Computed values

Task: estimate the rev-vdW-DF2 on r²SCAN+rVV10 geometries result for the reaction Si-O + HF → Si-F + H-O of one molecule with one Si-O bond in a-SiOₓ (x = 1.5, Si44O66 model) (for a single 1.66 Å bond selected for its low transition-state energy, attacked Si coordinated by 3 O and 1 Si, leaving O by 2 Si, Si–O–Si angle 121°) (remark: the same calculation in r2SCAN+rVV10 missed its lab check on reaction energies; the glass is a bond-switching model).
Answer: reaction energy (from the free gas and the empty glass, negative if favourable) -0.22 eV

Task: estimate the optB88-vdW//rev-vdW-DF2 result for the reaction WBr4* → WBr3* + Br* on W(110) (remark: the same calculation in rev-vdW-DF2 missed its lab check; the barrier may be too low, as DFT didn't follow the whole path; a reactant or product has no intact minimum).
Answer: activation barrier from the adsorbed reactant 0.14 eV

Q: What does ωB97X-D3(BJ) give for gaseous RhI(CO)3⁻ (doublet, anion of: tricarbonyliodorhodium)?
A: The Rh-I distance is 2.729 Å, the shortest Rh-C distance (center to ligand) is 1.876 Å, the longest Rh-C distance (center to ligand) is 1.922 Å, the smallest C-Rh-C angle is 96 degrees, the largest C-Rh-C angle is 143 degrees and the smallest C-Rh-I angle is 94 degrees.

Task: estimate the RPBE//rev-vdW-DF2 result for the reaction Ti(CH3CH(CH2)CH3)(CH3)Cl2* → Ti(CH3C(CH2)CH3)(CH3)Cl2* + H* on Al-terminated γ-TiAl(110) (remark: this method puts whole depositions too far uphill).
Answer: reaction energy (each species adsorbed separately) 0.44 eV

Q: What does RPBE-D3//r²SCAN+rVV10 give for HCl adsorbed on GaN(0001), with H on three in four of the top Ga atoms (coverage 0.95 per nm², reacted: split into Cl (on Ga) and H2 (with H from the surface, unbound), 1 Cl-H bond opened) (remark: not checked against measurements; the slab has an unscreened polarization field; other products may be lower)?
A: The reactive adsorption energy from the gas (negative if exothermic) is -1.32 eV.

Task: estimate the DLPNO-CCSD(T)/CBS//B3LYP-D4 plus ωB97M-V/SMD solvation result for the aqueous cleavage of the Si-O bond of SiH2(SiH3)-OH (a cluster model of silicon) by F⁻ (plus 3 explicit H2O, etchant conc. 1 M, proceeding associatively) (remark: this method missed its lab check).
Answer: Gibbs energy of the reactant complex relative to the separated reactants (25 °C) 22.1 kJ/mol, Gibbs energy of the intermediate relative to the separated reactants (adduct, 25 °C) 37.3 kJ/mol and Gibbs energy of the product complex relative to the separated reactants (25 °C) 38.8 kJ/mol

Task: estimate the r²SCAN on r²SCAN+rVV10 geometries result for a C atom (bonded to H and 2 C; one of 5 alike) of intact adsorbed aniline on HfO2 (amorphous, 6.7 surface OH per nm²) (adsorbate coverage of 0.84 per nm²) (remark: one small patch, and a learned potential made the glass).
Answer: Bader charge of C (ground state) -0.06 e, Bader charge of C (with the core hole, counting its charge) -1.24 e, adsorbate's gain of Bader electrons with the core hole (which overstates the charge transfer) 0.12 and range of the initial-state C 1s shifts over the like atoms (highest less lowest) 0.19 eV

Task: estimate the r²SCAN+rVV10 result for a full inhibitor layer of (dimethylamino)dimethyl(3,3,3-trifluoropropyl)silane (bound by SiMe2(C2H4CF3)(NMe2) + H* → SiC5H10F3* + C2H7N) on amorphous Al2O3 with 7.2 OH per nm² (1.11 nm² cell, 1.8 molecules per nm²) (remark: one patch of a glass that a learned potential made; the slab has a lower form).
Answer: diameter of the widest opening once the most weakly held molecule is removed 6.3 Å, fraction of the surface covered by the molecules' van der Waals spheres 0.83, diameter of the widest opening 1.8 Å and mean height of the molecules' top atoms above the surface 3.9 Å

Q: What does rev-vdW-DF2 give for the reaction SiH2OC(CH3)(CHC(CH3)(O))* → SiHOC(CH3)(CHC(CH3)(O))* + H* on Sc/Si-terminated ScSi(010) (axes c < a < b) (remark: the program warned about an electronic state; the barrier may be too low, as DFT didn't follow the whole path)?
A: The Si-H distance in the transition state (breaking bond) is 2.37 Å, the magnitude of the transition state's imaginary frequency (rigid slab) is 215 cm-1, the net Bader charge on the adsorbate in the transition state is -2.27 e and the zero-point correction to the forward barrier is -0.08 eV.

Q: What does PBEsol ΔSCF on r²SCAN+rVV10 geometries give for a C atom (in C6H18N3Ti; bonded to 3 H and N; one of 6 alike) of the adsorbed product of the step O-H* + Ti(NMe2)4 → O-Ti(NMe2)3* + HNMe2 on hydroxylated (001) face of anatase-phase TiO2 bearing 4.7 terminal OH groups per square nanometer (adsorbate coverage of 0.78 per nm²) (remark: not checked against measurements; the real surface's full reconstruction is left out; the product may have lower forms)?
A: The core-level C 1s binding-energy shift (relative to C bonded to 3 H and N in gaseous Ti(NMe2)4) is -0.25 eV.

Q: What does ωB97M-V/SMD//B3LYP-D4 give for the aqueous cleavage of the Si-O bond of Si(OSi(OH)3)(OH)2-OSi(OH)3 (a cluster model of SiO2) by water (model with 3 extra explicit waters, reacting associatively in pure water) (remark: this method missed its lab check; in ωB97M-V/SMD it lies below a neighboring minimum, so is no barrier from that side; a structure keeps a stray imaginary mode)?
A: The Gibbs energy of the third transition state relative to the separated reactants (Si-O breaks, 25 °C) is 65.4 kJ/mol.

Q: What does ωB97X-D3(BJ) give for gaseous Zr(OiPr)⁺ (triplet, cation of: isopropoxozirconium)?
A: The Hirshfeld charge on the Zr atom is 0.96 e, the Hirshfeld charge on the isopropoxo ligand is 0.03 e, the Hirshfeld spin population on the Zr atom is 1.98 and the Hirshfeld spin population on the isopropoxo ligand is 0.02.

Task: estimate the rev-vdW-DF2 result for the reaction CHCN* → CH* + CN* on Cu(111) (remark: this method missed its lab check).
Answer: activation barrier from the adsorbed reactant 1.51 eV

Task: estimate the CCSD(T)//ωB97X-D3(BJ) result for the gas-phase DEA reaction CClBrI + e⁻ → CClBr⁻ + I (remark: not checked against measurements).
Answer: thermochemical threshold energy at 0 K -0.16 eV

Task: estimate the r²SCAN+rVV10 result for the reaction Si-H + CH3OH → Si-OCH3 + H2 of one molecule with one Si-H bond in hydrogenated amorphous silicon nitride (SiN:H) with 20% H (modelled as Si44N62H26) (at one 1.47 Å bond picked for a low transition state, with the attacked Si bonded to 1 H and 3 N, and the leaving H to 1 Si, before the molecule comes) (remark: the glass is a bond-switching model).
Answer: Bader charge of the attacked Si 2.96 e and Bader charge of the leaving H -0.66 e

Task: estimate the PBE0-D3(BJ) result for gaseous Ti(SiH3)(OMe)3.
Answer: dipole moment 3.41 D, HOMO energy -6.60 eV, computed HOMO-LUMO gap 5.60 eV, zero-point energy 391.1 kJ/mol, standard entropy at 298 K 514 J/(mol K) and harmonic wavenumber of the strongest infrared band 1227 cm-1